First-principles data

r2SCAN+rVV10 gives NpTl2Cl6 (P2_1/c, monoclinic) a Np–Cl nearest-neighbor distance of 2.60 Å and a Tl–Cl nearest-neighbor distance of 3.21 Å.
r2SCAN predicts that La2Rh3AgSb4 (P-4m2) has an absorption cross section per unit volume of a small sphere in water from 400 to 700 nm of 17 μm²/μm³ and an absorption cross section per unit volume of a small sphere in water from 700 to 1350 nm of 8.6 μm²/μm³.
r2SCAN gives Ag5Pt2 (C2/m, monoclinic) an intensity reflection coefficient at 450 nm of 53 %, an intensity reflection coefficient at 550 nm of 59 %, an intensity reflection coefficient at 633 nm of 62 % and an intensity reflection coefficient at 650 nm of 63 %.
r2SCAN gives Au8Ca3Si3 (C2/m, monoclinic) an electronic density of states at the Fermi level N(EF) of 0.35 per eV per atom.
r2SCAN gives HfOS (P2_13, cubic) a bulk modulus B of 151 GPa.
r2SCAN predicts that high-temperature Ta3LiO8 (Pmma, orthorhombic) has an average atomic basin volume of lithium from Bader analysis of 3.6 Å^3, an average atomic basin volume of tantalum from Bader analysis of 9.1 Å^3 and an average atomic basin volume of oxygen from Bader analysis of 14.5 Å^3.
r2SCAN predicts that Rh5Mo4Mg (P4/mmm, tetragonal) has an occupation n_4d per Mo atom of 5.1, a centre of gravity of the occupied Mo 4d states with respect to the Fermi energy of -2.78 eV, an occupation n_4d per Rh atom of 8.2 and a centre of gravity of the occupied Rh 4d states with respect to the Fermi energy of -3.01 eV.
r2SCAN+rVV10 predicts that YOBr (R-3m, rhombohedral) has an E(VB) − E(VB−1) of 0.00 eV.
r2SCAN predicts that La2NiPt3As4 (P-4m2) has an occupation n_5d per Pt atom of 8.8, a centre of gravity of the occupied Pt 5d states with respect to the Fermi energy of -4.10 eV, an occupation n_4s per As atom of 1.6, a centre of gravity of the occupied As 4s states with respect to the Fermi energy of -11.80 eV, an occupation n_4p per As atom of 3.5 and a centre of gravity of the occupied As 4p states with respect to the Fermi energy of -4.41 eV.
r2SCAN gives Pt3Rh2 (I4/mmm, tetragonal) an intraband plasma frequency of 6.62 eV, an rms electron group velocity at EF of 4.45 ×10⁵ m/s, a ρλ of 5.50 ×10⁻¹⁶ Ω m², a minimum plasma energy ħω_p of 5.56 eV, a maximum Drude plasma frequency of 7.09 eV and a resistivity × MFP along the best axis of 4.58 ×10⁻¹⁶ Ω m².
r2SCAN+rVV10 predicts that C16H16CuN4O8 (P-1, triclinic) has a H–O nearest-neighbor distance of 0.97 Å, a N–H nearest-neighbor distance of 1.01 Å, a H–C nearest-neighbor distance of 1.08 Å, a C–O nearest-neighbor distance of 1.25 Å, a N–C nearest-neighbor distance of 1.32 Å and a N–Cu nearest-neighbor distance of 1.96 Å.
HSE06 gives Ho2NdNa3Se6 (C2/m, monoclinic) (remark: 4f levels left out) a calculated electronic band gap of 2.59 eV.
r2SCAN gives ZnRhNiZr (I-4m2, tetragonal) an elastic modulus c11 of 212 GPa, an elastic modulus c12 of 151 GPa, an elastic modulus c13 of 152 GPa, an elastic modulus c33 of 229 GPa, an elastic modulus c44 of 80.6 GPa and an elastic modulus c66 of 104 GPa.
r2SCAN+rVV10 gives CuLaSrSe3 (Cmcm, orthorhombic) a modulus of rigidity (G) of 13.7 GPa, a Young's modulus E of 37.6 GPa, a Poisson's ratio ν of 0.37, a crystallographic density Dx of 5.59 g/cm3, a bulk modulus of 48.1 GPa and an elastic anisotropy (universal index) of 48.
r2SCAN predicts that Pd4Mn3Mg (Fmmm, orthorhombic) has an average atomic basin volume of magnesium from Bader analysis of 5.3 Å^3, an average atomic basin volume of manganese from Bader analysis of 11.9 Å^3 and an average atomic basin volume of palladium from Bader analysis of 19.7 Å^3.
r2SCAN gives Cr5Se6S2 (P-3m1, trigonal) an elastic modulus c11 of 120 GPa, an elastic modulus c12 of 39.1 GPa, an elastic modulus c13 of 34.4 GPa, an elastic modulus c33 of 70.7 GPa, an elastic modulus c44 of 40.4 GPa and an elastic modulus c14 of -2.2 GPa.
r2SCAN+rVV10 predicts that CuYRbBr5 (C2/c, monoclinic) has a Cu–Br nearest-neighbor distance of 2.43 Å, an Y–Br nearest-neighbor distance of 2.77 Å and a Rb–Br nearest-neighbor distance of 3.33 Å.
r2SCAN predicts that Ga4Au4Sr (P4_2/nmc, tetragonal) has an Au–Ga nearest-neighbor distance of 2.59 Å and a Sr–Au nearest-neighbor distance of 3.35 Å.
r2SCAN predicts that CsK2HgF6 (P21/c) has a density of states effective mass for electrons of 26 m_e, an effective density of states at the conduction band edge at 300 K of 3.3e+21 per cm³, a spacing of the two lowest conduction bands in the spin channel of the CBM of 0.00 eV, a mh* (DOS) of 18 m_e, an effective density of states at the valence band edge at 300 K of 1.9e+21 per cm³ and a ΔE to next VB (same spin) of 0.00 eV.
r2SCAN+U predicts that Pu3AgCs2O12 (R-3m, rhombohedral) has a volume of 18.1 A^3/atom.
r2SCAN predicts that Pd2Zn (I4/mmm) has an elastic modulus c11 of 227 GPa, an elastic modulus c12 of 117 GPa, an elastic modulus c13 of 153 GPa, an elastic modulus c33 of 200 GPa, an elastic modulus c44 of 88.0 GPa and an elastic modulus c66 of 64.5 GPa.
HSE06 gives LaAsSe3 (Pnma, orthorhombic) a calculated lowest direct bandgap of 1.02 eV and a calculated band gap including spin-orbit coupling of 0.70 eV.
r2SCAN predicts that Li3HF2 (P3m1, trigonal) has a conduction-band effective mass parallel to the ab plane of 0.97 m_e and an electron effective mass along [001] of 0.66 m_e.
HSE06 predicts that HfCa7N6 (Ibam, orthorhombic) has a calculated electronic band gap of 2.07 eV.
r2SCAN+rVV10 gives DyPbCsI6 (P312, trigonal) (remark: 4f levels left out) a hull distance of 46 meV/atom, a crystallographic density Dx of 4.68 g/cm3 and an energy of formation including the spin-orbit interaction of -1.298 eV atom⁻¹.
r2SCAN predicts that Ni3Sr2 (Cmce, orthorhombic) has a modulus of rigidity (G) of 26.4 GPa, a Young's modulus E of 69.1 GPa, a Poisson's ratio ν of 0.31, a crystallographic density Dx of 5.82 g/cm3, a bulk modulus of 59.5 GPa and an elastic anisotropy (universal index) of 0.33.
r2SCAN predicts that CaKP3O9 (P-6c2, hexagonal) has a modulus of the calcium nuclear quadrupole coupling e²Qq/h of 0.371 MHz, a highest Ca NQR frequency of 0.079 MHz, a principal EFG component Vzz at the P site of -7.72 ×10²¹ V/m² and a quadrupole asymmetry parameter for phosphorus of 0.88.
r2SCAN predicts that Co2TmB2C (I4/mmm, tetragonal) has a modulus of rigidity (G) of 87.9 GPa, a Young's modulus E of 229 GPa, a Poisson's ratio ν of 0.30, a crystallographic density Dx of 8.47 g/cm3, a bulk modulus of 193 GPa and an elastic anisotropy (universal index) of 0.53.
r2SCAN gives Al2NdGe2 (P-3m1, trigonal) an electronic density of states at the Fermi level N(EF) of 0.31 per eV per atom.
r2SCAN gives AlAg3Ca (P6_3/mmc, hexagonal) an unscreened Drude plasma energy of 4.50 eV, a lowest of the three principal unscreened plasma energies of 4.02 eV, a lowest plasmon energy of 7.37 eV, a plasmonic quality factor −ε1/ε2 at 633 nm of 1.2, a fraction of incident sunlight absorbed by an opaque specimen of 28 % and a visible light transmittance of a 10 nm film of 34 %.
r2SCAN gives Au3Cu2Ti (P4/mmm, tetragonal) a Cu–Au nearest-neighbor distance of 2.65 Å and a Ti–Au nearest-neighbor distance of 2.81 Å.
r2SCAN predicts that K2TiHF7 (P21/m) has a density of states effective mass for electrons of 48 m_e, an effective density of states at the conduction band edge at 300 K of 8.4e+21 per cm³, a splitting between the lowest and second-lowest conduction bands of 0.00 eV, an effective mass of holes of 22 m_e, a mh* (DOS) of 29 m_e and an effective density of states at the valence band edge at 300 K of 3.9e+21 per cm³.